Within r²SCAN+rVV10, a (001)-oriented tetragonal TaNbSe surface (P4/nmm, tetragonal) is found to have a surface energy γ of 0.29 J m⁻².
a (103)-oriented tetragonal TlCu4S3 surface (P4/mmm, tetragonal) was studied in r2SCAN (remark: perhaps lowered by a distortion), where its surface energy γ equals 0.23 J m⁻².
Within r2SCAN, a (001)-oriented tetragonal MgHgCd2Se4 surface (I-42m, tetragonal) is found to have a surface energy γ of 0.48 J m⁻².
Within r²SCAN+rVV10, a (116)-oriented tetragonal SrZnBi2 surface (I4/mmm, tetragonal) is found to have a surface energy γ of 0.66 J m⁻².
Within r²SCAN+rVV10, a (210)-oriented cubic Cs2HgTe surface (Fm-3m, cubic) (remark: perhaps lowered by a distortion) is found to have a surface energy γ of 0.31 J m⁻².
A (001) slab of monoclinic TbPO4 (terbium phosphate) (P21/c, monoclinic) was studied in r2SCAN, where its surface energy γ equals 0.77 J m⁻².
The (11-2) surface of Cu2MgSiSeS3 (Cm) was studied in r²SCAN+rVV10, where its surface energy γ equals 0.73 J m⁻².
a (100)-oriented orthorhombic ZnAl2GeN4 surface (Pmn21, orthorhombic) was studied in r²SCAN+rVV10, where its surface energy γ equals 2.43 J m⁻².
a (100)-oriented orthorhombic Rb2BaNb2O7 surface (Fmm2, orthorhombic) was studied in r2SCAN, where its surface energy γ equals 0.16 J m⁻².
Within r²SCAN+rVV10, the (0001) surface of 4Hb-TaS2 (P63/mmc) is found to have a surface energy γ of 0.22 J m⁻².
Within r2SCAN, a (100) slab of orthorhombic SrBi4Ti4O15 (strontium bismuth titanate) (Cmcm, orthorhombic) (remark: perhaps lowered by a distortion) is found to have a surface energy γ of 0.96 J m⁻².
a (301)-oriented tetragonal YCu4Zn2 surface (I4/mmm, tetragonal) was studied in r2SCAN, where its surface energy γ equals 1.50 J m⁻².
a (10-2)-oriented monoclinic Cs4P2Se9 surface (C2/c, monoclinic) was studied in r²SCAN+rVV10, where its surface energy γ equals 0.27 J m⁻².
a (20-25)-oriented rhombohedral La2Pt3Ge surface (R-3m, rhombohedral) was studied in r2SCAN, where its surface energy γ equals 0.93 J m⁻².
a (061)-oriented C49 zirconium disilicide surface was studied in r2SCAN, where its surface energy γ equals 1.51 J m⁻².
The (0001) surface of MgVB4 (P6/mmm) was studied in r2SCAN, where its surface energy γ equals 1.72 J m⁻².
a (20-1)-oriented monoclinic Sc5SbSe5 surface (C2/m, monoclinic) was studied in r2SCAN, where its surface energy γ equals 0.51 J m⁻².
A (110) slab of orthorhombic SrY2O4 (strontium yttrium oxide) (Cmcm, orthorhombic) was studied in r2SCAN, where its surface energy γ equals 1.23 J m⁻².
Within r2SCAN, the (131) surface of TiV2Mo3B4 (Amm2) is found to have a surface energy γ of 3.36 J m⁻².
A (001) slab of orthorhombic Li2NiF4 (lithium tetrafluoronickelate(II)) (Imma, orthorhombic) was studied in r²SCAN+U, where its surface energy γ equals 0.65 J m⁻².
The (100) surface of CoSn2 (I4/mcm) was studied in r2SCAN, where its surface energy γ equals 0.83 J m⁻².
Within r2SCAN, the (0001) surface of NiAsO3 (P-31m) is found to have a surface energy γ of 0.49 J m⁻².
a (10-10)-oriented hexagonal Hf5Sn3B surface (P63/mcm, hexagonal) was studied in r2SCAN, where its surface energy γ equals 1.42 J m⁻².
a (130)-oriented orthorhombic YSc2O4 surface (Cmcm, orthorhombic) was studied in r2SCAN, where its surface energy γ equals 1.18 J m⁻².
Within r2SCAN, the (112) surface of AgCdAlTe3 (Cm) is found to have a surface energy γ of 0.30 J m⁻².
Within r2SCAN, a (001)-oriented tetragonal KSrNb2O6 surface (P4/mmm, tetragonal) is found to have a surface energy γ of 1.16 J m⁻².
Within r2SCAN, a (011) slab of orthorhombic Zn2SnO4 (zinc orthostannate) (Pnma, orthorhombic) is found to have a surface energy γ of 0.78 J m⁻².
a (110)-oriented tetragonal Al4SnSb2Se surface (I-42m, tetragonal) was studied in r²SCAN+rVV10, where its surface energy γ equals 0.73 J m⁻².
a (101)-oriented defect chalcopyrite zinc aluminum telluride surface was studied in r2SCAN, where its surface energy γ equals 0.46 J m⁻².
Within r2SCAN, a (100)-oriented monoclinic SbAs3Te6 surface (Cm, monoclinic) is found to have a surface energy γ of 0.07 J m⁻².
a (11-1)-oriented monoclinic Ni3RhSi4 surface (Pm, monoclinic) (spin polarisation off) was studied in r2SCAN, where its surface energy γ equals 1.83 J m⁻².
Within r2SCAN, the (101) surface of Ti2TaC (C2/m) is found to have a surface energy γ of 2.04 J m⁻².